Calculated properties

rev-vdW-DF2//r2SCAN+rVV10 run on bare cubic TaN(100), distorted, reaction Ru(dmpd)2 → C14H21Ru* + H* (by C-H scission, on the surface's metal atoms; Ru(dmpd)2 = bis(2,4-dimethylpentadienyl)ruthenium), 1.54 nm² cell (remark: not checked against measurements; its electronic state is in doubt; other bonds change too; the ideal slab's distortion is peculiar to this cell) finished: reaction energy (from the separated reactants to the adsorbed products) = -4.22 eV
HSE run on wurtzite gallium(III) nitride, Ga-site B paired with interstitial N, lowest formation energy configuration for each q (remark: not checked against measurements) finished: lowest principal value of the elastic dipole (positive if it expands the crystal) (charge 0) = -10.4 eV, middle principal value of the elastic dipole (positive if it expands the crystal) (charge 0) = -7.6 eV, highest principal value of the elastic dipole (positive if it expands the crystal) (charge 0) = 11.8 eV
B3LYP-D4/C-PCM run on transition state of the second step of aqueous silicon–nitrogen bond cleavage by H2F3⁻ in the silicon nitride model compound Si(NH2)3–NHSiH3, 3 further explicit waters, etchant at 1 mol/L, associative path; at this point: 2 H transfers finished: Si-N distance (bond to the leaving group) = 1.811 Å, magnitude of the imaginary frequency = 844 cm-1
RPBE on rescaled rev-vdW-DF2 geometries run on O in-diffusion at Al/Ir-terminated IrAl(110), initial state: most stable surface site, final state: most stable subsurface site down to 2.15 Å, moving atom: the most weakly adsorbed of 5 O per cell (9.8 nm⁻²), others remain adsorbed (remark: not checked against measurements; the saddle leads to a state with another adatom moved) finished: overall barrier (without zero-point energy) = 1.97 eV
GGA-PBEsol run on pseudomorphic Au on Ta(100) (remark: the same calculation in r2SCAN+rVV10 missed its lab check on wetting) finished: energy per atom to add monolayer 1 from the unstrained bulk metal (negative if it wets) = -1.11 eV, energy per atom to add monolayer 2 from the unstrained bulk metal = -0.23 eV, energy per atom to add monolayer 3 from the unstrained bulk metal = 0.08 eV, change in surface energy from the first monolayer, against the bulk metal = -1.65 J/m², binding energy per atom of the first monolayer against free atoms (positive if bound) = 4.84 eV, energy per atom to bury the first monolayer under the substrate's top layer = 1.82 eV
detailed balance with unit sticking on r2SCAN+rVV10//rev-vdW-DF2 run on surface-bound SiBr3CH3 on silicon-terminated NbSi2(10-12) (remark: the same calculation in rev-vdW-DF2 missed its lab check on binding energies) finished: log10 of the desorption rate constant in s⁻¹ (200 °C) = 12.2, log10 of the desorption rate constant in s⁻¹ (300 °C) = 12.9, log10 of the desorption rate constant in s⁻¹ (400 °C) = 13.4
PBE0-D3(BJ)//ωB97X-D3(BJ) run on gaseous Ti(NMe2)2⁻, doublet, anion of: bis(dimethylamido)titanium finished: electronic energy of the quartet relative to the doublet = 0.24 eV
r2SCAN-D4//ωB97X-D3(BJ) run on electron-attachment-induced NCO loss from gas-phase Si(NCO)3 giving Si(NCO)2⁻ (remark: not checked against measurements) finished: thermochemical threshold energy at 0 K = 2.08 eV
PBEsol ΔSCF on r2SCAN+rVV10 geometries run on Mo(110)-(2×1) with 0.5 ML of O in threefold hollow sites, Mo atom (in Cl3MoO; bonded to O and 3 Cl, and to 2 O of the surface) of reacted MoOCl4 (split into Cl3MoO (on Mo and O) and Cl (on Mo)), θ = 0.89 nm⁻² (remark: not checked against measurements; other products may be lower; less sure for a transition metal in a compound) finished: core-level Mo 3d5/2 binding-energy shift (relative to Mo bonded to O and 4 Cl in gaseous MoOCl4, after adding the adsorbate-free surface's work function) = -5.04 eV
r2SCAN+rVV10 run on rutile TiO2 with 1 Mg for Ti and 1 O vacancy in 8 formula units, lowest arrangement found, (001) film at -2% biaxial strain, space group Cm (remark: not checked against measurements) finished: strain energy relative to the stress-free cell = 25.2 meV per formula unit, mean in-plane stress (positive if tensile) = -6.7 GPa
LAK on r2SCAN geometries run on amorphous oxide with a metal composition of In:Ga:Zn = 4:2:3, In atom (bonded to 6 O; 3.85 Å from the defect) at interstitial H (charge -1; as a hydroxyl; nearest metals Zn at 2.4 Å, In at 2.6 Å, In at 2.6 Å, In at 3.0 Å and In at 3.0 Å) (remark: such values missed their lab check, which had only other elements; a learned potential made the glass; it may ionize in a larger cell; metals trap two of the electrons, and in HSE06 such forms are almost never as stable as charge +1; includes a lasting rearrangement of the glass) finished: quadrupole coupling C_Q of ¹¹⁵In = -225 MHz
r2SCAN+rVV10 run on one Mo atom on free-standing single-layer h-BN with one missing B atom, under 4% biaxial tensile strain, at its landing site (remark: this method missed its lab check) finished: distance from the sheet's mid-plane = 1.00 Å
B2GP-PLYP-D3(BJ)//ωB97X-D3(BJ) run on gas-phase ion-pair formation e⁻ + SiF3(OtBu) → SiF2(OtBu)⁺ + F⁻ + e⁻ (remark: not checked against measurements) finished: thermochemical threshold energy at 0 K = 11.02 eV
r²SCAN run on Si dangling bond with three Si back-bonds in the near-interface region of Si(001) covered by Al2O3, 0.9 Å into the Si from interface 1, the upper (001) face of Si against Al2O3, total charge 0, reaction: Si• + H2O → Si-OH + H (remark: one path at one site in one model; the bonds that change differ from those named; the released atom ends up bonded, not free; not checked against measurements) finished: reverse barrier = 1.93 eV
GGA-PBEsol run on hydroxylated α-cristobalite SiO2(101) (single silanols, 4.9 OH/nm²), band of the Si-O stretch of O bonded to Hf and Si (mixed with the Hf-O stretch of O bonded to Hf and Si; one mode per cell) at the reacting site before the step Hf-O-H* + SiCl4 → Hf-O-SiCl3* + HCl (earlier: HfCl4 binds at O-H and loses Cl as HCl, then H2O replaces the grafted group's Cl with OH, releasing HCl (three times)), lateral cell size 1.6 nm² finished: mean length of the stretching bonds = 1.619 Å
r2SCAN+rVV10 run on tetragonal (P42/nmc) Hf0.5Zr0.5O2 with Sc on 6.25% of the cation sites and Ta on 6.25% of the cation sites, stress-free, one quasi-random Hf14Zr14Sc2Ta2O64 cell finished: effective coordination number of Sc = 6.3, mean bond length of Sc = 2.155 Å, effective coordination number of Hf = 6.5, mean bond length of Hf = 2.131 Å, effective coordination number of Zr = 6.7, mean bond length of Zr = 2.151 Å